[DFT-PBEsol] monoclinic FeNiBP (#6), P = 4 GPa: largest P–ligand distance in the first coordination shell = 2.334 Å, (V − V0)/V0 = -1.593 %
[DFT-PBEsol] β-niobyl phosphate (#62), +2% [100] uniaxial strain: largest P–ligand distance in the first coordination shell = 1.547 Å, mean transverse strain ε_trans = -0.682 %
[DFT-PBE] orthorhombic In3P2As (#44), +1.5% [100] uniaxial strain: largest P–ligand distance in the first coordination shell = 2.605 Å, mean transverse strain ε_trans = -0.394 %
[rVV10] orthorhombic GaB3N2P2 (#25): largest P–ligand distance in the first coordination shell = 2.039 Å
[DFT-PBE] monoclinic In2Al2As2SbP (#6), +2% isotropic strain within the (100) plane: largest P–ligand distance in the first coordination shell = 2.650 Å, strain perpendicular to the (100) plane = -2.026 %
[DFT-PBE] monoclinic AlB5P6 (#8), +1.6% [100] uniaxial strain: largest P–ligand distance in the first coordination shell = 2.260 Å, mean transverse strain ε_trans = -0.245 %
[DFT-PBE] orthorhombic In4AlP5 (#44), P = 4 GPa: largest P–ligand distance in the first coordination shell = 2.538 Å, (V − V0)/V0 = -5.315 %
[DFT-PBEsol] Ga2AsP (Cm), +2% uniaxial strain along [001]: largest P–ligand distance in the first coordination shell = 2.401 Å, mean transverse strain ε_trans = -0.311 %
[DFT (LDA)] monoclinic Nb4AsP3 (#8), +2% isotropic strain within the (001) plane: largest P–ligand distance in the first coordination shell = 2.551 Å, strain perpendicular to the (001) plane = -1.681 %
[DFT (r2SCAN)] monoclinic InGaAlP3 (#8), -1.6% isotropic strain within the (100) plane: largest P–ligand distance in the first coordination shell = 2.545 Å, strain perpendicular to the (100) plane = 1.012 %
[DFT (r2SCAN)] orthorhombic TaNbP2 (#44): largest P–ligand distance in the first coordination shell = 2.540 Å
[DFT-PBEsol] monoclinic BiP6 (#12), +1.5% [001] uniaxial strain: largest P–ligand distance in the first coordination shell = 2.909 Å, mean transverse strain ε_trans = -0.241 %